formula  system  functional  remark  isotropic part of the ⁶⁷Zn hyperfine interaction [MHz]  smallest-magnitude ⁶⁷Zn A-tensor principal component [MHz]  intermediate-magnitude ⁶⁷Zn A-tensor principal component [MHz]  ⁶⁷Zn hyperfine tensor eigenvalue of greatest magnitude [MHz]
amorphous InGaZnO4 of low density (4.75 g/cm³)  Zn atom (neighbours O at 1.89, 1.93, 2.03 and 2.04 Å; nearest metal In at 2.90 Å; 4.15 Å from the defect) at interstitial H (charge 0; as H on metal; nearest metals In at 2.3 Å, In at 2.5 Å, In at 2.6 Å, Ga at 2.7 Å and In at 2.8 Å)  LAK on r²SCAN geometries  a learned potential made the glass; the structure isn't a minimum in HSE06; the isotropic part lacks core polarization; this form is never the stable one in HSE06  16.6  14.6  15.1  20.0
amorphous multicomponent oxide with In, Ga and Zn cations in a mole ratio of 1:3:6  Zn atom (neighbours O at 1.85, 1.90 and 1.99 Å; nearest metal Zn at 2.95 Å; 2.43 Å from the defect) at an O vacancy (charge +1; the missing O was bonded to 1 In, 1 Ga and 1 Zn; nearest metals In at 2.1 Å, Ga at 2.2 Å, Zn at 2.4 Å, Zn at 3.2 Å and Ga at 3.2 Å)  HSE06 on r²SCAN geometries  not checked against measurements; a learned potential made the glass; it may ionize in a larger cell; the isotropic part lacks core polarization; this form is never the stable one in HSE06  12.9  10.4  11.8  16.7
amorphous Ga-Zn oxide (Ga:Zn = 1:2)  Zn atom (neighbours O at 1.91, 1.95, 2.20 and 2.27 Å; nearest metal Zn at 3.15 Å; 2.1 Å from the defect) at an O vacancy (charge +1; the missing O was bonded to 4 Zn; nearest metals Zn at 1.7 Å, Zn at 2.1 Å, Zn at 2.1 Å, Zn at 2.6 Å and Zn at 3.2 Å)  HSE06 on r²SCAN geometries  not checked against measurements; a learned potential made the glass; the isotropic part lacks core polarization; this form is never the stable one in HSE06  128  123  124  137
amorphous Ga-Zn oxide (Ga:Zn = 1:1)  Zn atom (neighbours O at 2.03, 2.03, 2.03 and 2.18 Å; H at 1.81 Å; nearest metal Ga at 3.03 Å; 1.81 Å from the defect) at interstitial H (charge 0; as H on metal; nearest metals Zn at 1.7 Å, Zn at 1.8 Å, Ga at 3.2 Å, Ga at 3.3 Å and Ga at 3.3 Å)  r2SCAN  a learned potential made the glass; the structure isn't a minimum in HSE06; the isotropic part lacks core polarization; this form is never the stable one in HSE06  4.8  0.1  -4.8  19.0